Computed values

BaCrTeO6 (space group C2, No. 5); r²SCAN+U; calculated least direct gap: 1.22 eV